Crystal, Symmetry, Case, Functional, Remark, Result
β-Si₃N₄, "P6₃/m, hexagonal", "C dopant on a N site (C_N), N site surrounded by 3 Si atoms averaging 1.73 Å away, m_tot(q = 0) = 1 μB, m_tot(q = -1) = 0 μB, q = -1 not in its ground-state configuration", HISS, such values missed their lab check, "relaxation energy (charge 0, from the geometry of charge -1) 0.89 eV; Huang Rhys factor (charge 0, from the geometry of charge -1) 11; effective phonon energy (charge 0, along the 0/-1 configuration coordinate) 77 meV; relaxation energy (charge -1, from the geometry of charge 0) 0.91 eV; Huang Rhys factor (charge -1, from the geometry of charge 0) 10; effective phonon energy (charge -1, along the 0/-1 configuration coordinate) 81 meV"
ZnGaInO₄, "P2/m, monoclinic", "S dopant on an O site (S_O), cation-ordered structure, O site coordinated by 1 Ga + 3 In, average distance 2.15 Å, total magnetic moment 0 μB for q = +6 and 1 μB for q = +5, metastable configuration for q = +6", DFT-HSE06, it has rearranged away from the named sites; the same atoms are lower as another defect; one charge is never the lowest (negative U); an unsure charge correction; such values missed their lab check, "relaxation energy (charge +6, from the geometry of charge +5) 2.16 eV; Huang Rhys factor (charge +6, from the geometry of charge +5) 62; effective phonon energy (charge +6, along the +6/+5 configuration coordinate) 32 meV; effective phonon energy (charge +5, along the +6/+5 configuration coordinate) 26 meV"
diamond-cubic Ge, Fd-3m, "Re on Ge's site, net spin 1 μB at charge 0 and 0 μB at charge -1", HISS, such values missed their lab check, "relaxation energy (charge 0, from the geometry of charge -1) 0.05 eV; Huang Rhys factor (charge 0, from the geometry of charge -1) 2.4; effective phonon energy (charge 0, along the 0/-1 configuration coordinate) 22 meV; relaxation energy (charge -1, from the geometry of charge 0) 0.05 eV; Huang Rhys factor (charge -1, from the geometry of charge 0) 2.4; effective phonon energy (charge -1, along the 0/-1 configuration coordinate) 23 meV"
monoclinic ZrO₂, -, "Ru dopant on a Zr site (Ru_Zr), μ_tot(q = -2) = 0 μB, μ_tot(q = -3) = 1 μB", DD-r2SCAN, a lower electronic state was found; one charge is never the lowest (negative U); such values missed their lab check, "relaxation energy (charge -2, from the geometry of charge -3) 2.45 eV"
diamond cubic Si, Fd-3m, "Pt on Si's site next to interstitial Na, net spin 1 μB at charge +2 and 0 μB at charge +1", DD-r2SCAN, the spin is unsure; the pair isn't bound at some charges; such values missed their lab check, "relaxation energy (charge +2, from the geometry of charge +1) 0.13 eV; Huang Rhys factor (charge +2, from the geometry of charge +1) 8.8; effective phonon energy (charge +2, along the +2/+1 configuration coordinate) 14 meV; relaxation energy (charge +1, from the geometry of charge +2) 0.14 eV; Huang Rhys factor (charge +1, from the geometry of charge +2) 7.0; effective phonon energy (charge +1, along the +2/+1 configuration coordinate) 19 meV"
4H-SiC, P63mc, "interstitial C, net spin 2 μB at charge 0 and 1 μB at charge -1, in a metastable form at charge -1", HISS, the spin is unsure; such values missed their lab check, "relaxation energy (charge 0, from the geometry of charge -1) 0.40 eV; Huang Rhys factor (charge 0, from the geometry of charge -1) 4.6; effective phonon energy (charge 0, along the 0/-1 configuration coordinate) 80 meV; relaxation energy (charge -1, from the geometry of charge 0) 0.37 eV; Huang Rhys factor (charge -1, from the geometry of charge 0) 4.3; effective phonon energy (charge -1, along the 0/-1 configuration coordinate) 80 meV"
wurtzite GaN, -, "Li dopant on a Ga site (Li_Ga), μ_tot(q = 0) = 2 μB, μ_tot(q = -1) = 1 μB", DD-r2SCAN, from an extrapolated curve; such values missed their lab check, "relaxation energy (charge 0, from the geometry of charge -1) 0.57 eV; Huang Rhys factor (charge 0, from the geometry of charge -1) 14"
monoclinic HfO₂, -, "Br dopant on an O site (Br_O), at the O site with 3 Hf neighbors (average distance 2.08 Å), spin moment 0 μB in the +3 charge state and 1 μB in the +2 charge state", HISS, it has rearranged away from the named sites; a lower electronic state was found; one charge is never the lowest (negative U); such values missed their lab check, "relaxation energy (charge +3, from the geometry of charge +2) 2.51 eV; Huang Rhys factor (charge +3, from the geometry of charge +2) 85; effective phonon energy (charge +3, along the +3/+2 configuration coordinate) 27 meV; relaxation energy (charge +2, from the geometry of charge +3) 3.33 eV; Huang Rhys factor (charge +2, from the geometry of charge +3) 140; effective phonon energy (charge +2, along the +3/+2 configuration coordinate) 22 meV"
alpha-quartz SiO₂, "P3₂21, trigonal", "P dopant on an O site (P_O), spin state with total moment 1 μB for defect charge +4 and 0 μB for defect charge +3, metastable form of the defect at charge +4", DFT-r2SCAN, it has rearranged away from the named sites; one charge is never the lowest (negative U); an unsure charge correction; one charge would lose its carrier to a band; from an extrapolated curve; such values missed their lab check, "relaxation energy (charge +4, from the geometry of charge +3) 1.98 eV"
α-Al₂O₃, "R-3c, rhombohedral", "Rh dopant on an Al site (Rh_Al), μ_tot(q = 0) = 0 μB, μ_tot(q = -1) = 1 μB", DD-r2SCAN, such values missed their lab check, "relaxation energy (charge 0, from the geometry of charge -1) 1.64 eV; Huang Rhys factor (charge 0, from the geometry of charge -1) 22; effective phonon energy (charge 0, along the 0/-1 configuration coordinate) 69 meV; relaxation energy (charge -1, from the geometry of charge 0) 1.70 eV; Huang Rhys factor (charge -1, from the geometry of charge 0) 24; effective phonon energy (charge -1, along the 0/-1 configuration coordinate) 64 meV"
2H-AlN, -, "vacancy-Y pair (v_Al–Y_Al), spin state with total moment 1 μB for defect charge -2 and 0 μB for defect charge -3, metastable form of the defect at charge -2", HISS, such values missed their lab check, "relaxation energy (charge -2, from the geometry of charge -3) 0.90 eV; Huang Rhys factor (charge -2, from the geometry of charge -3) 20; effective phonon energy (charge -2, along the -2/-3 configuration coordinate) 39 meV; relaxation energy (charge -3, from the geometry of charge -2) 0.99 eV; Huang Rhys factor (charge -3, from the geometry of charge -2) 19; effective phonon energy (charge -3, along the -2/-3 configuration coordinate) 46 meV"
ZrHfO₄, "Pc, monoclinic", "Cu dopant on a Hf site (Cu_Hf), μ_tot(q = 0) = 3 μB, μ_tot(q = -1) = 2 μB", DFT-r2SCAN, the same atoms are lower as another defect; the spin is unsure; from an extrapolated curve; such values missed their lab check, "relaxation energy (charge 0, from the geometry of charge -1) 0.83 eV; Huang Rhys factor (charge 0, from the geometry of charge -1) 25"
hexagonal La2O3, P-3m1, "Mn on La's site, net spin 4 μB at charge 0 and 5 μB at charge -1", DD-r2SCAN, such values missed their lab check, "relaxation energy (charge 0, from the geometry of charge -1) 1.88 eV; relaxation energy (charge -1, from the geometry of charge 0) 2.58 eV"
β-Ga₂O₃, -, "Cu dopant on a Ga site (Cu_Ga), at the Ga site with 6 O neighbors (average distance 2.00 Å), spin moment 3 μB in the +1 charge state and 2 μB in the 0 charge state", HISS, such values missed their lab check, "relaxation energy (charge +1, from the geometry of charge 0) 1.10 eV; Huang Rhys factor (charge +1, from the geometry of charge 0) 28; effective phonon energy (charge +1, along the +1/0 configuration coordinate) 33 meV; relaxation energy (charge 0, from the geometry of charge +1) 1.32 eV; Huang Rhys factor (charge 0, from the geometry of charge +1) 30; effective phonon energy (charge 0, along the +1/0 configuration coordinate) 38 meV"
zinc-blende SiGe, "F-43m, cubic", "B interstitial (Bᵢ), ordered alloy, total magnetic moment 0 μB for q = +1 and 1 μB for q = 0, metastable configuration for q = 0", HISS, one charge is never the lowest (negative U); such values missed their lab check, "relaxation energy (charge +1, from the geometry of charge 0) 0.47 eV"